Task: estimate the rev-vdW-DF2 result for CdSn2GeO4 in Cm.
Answer: V/N 15.9 Å3/atom

Q: What does r²SCAN give for cubic perovskite CsCdF3 in Pm-3m (+1% biaxial strain in the (111) plane)?
A: The calculated smallest direct gap is 5.150 eV.

Task: estimate the r2SCAN+D3(BJ) result for In2NP in P-6m2.
Answer: density ρ 4.613 g/cm³, average nearest-neighbor distance 2.280 Å, lattice parameter a 3.948 Å, c-axis lattice parameter 7.322 Å and In-site bond length averaged over the 3 nearest neighbours 2.280 Å

Task: estimate the r²SCAN result for ordered In0.25Ga0.5Al0.25Sb in Pmm2 (-1% uniaxial strain along [100]).
Answer: longest In–neighbour distance in the first coordination sphere 2.800 Å and mean transverse normal strain 0.234 %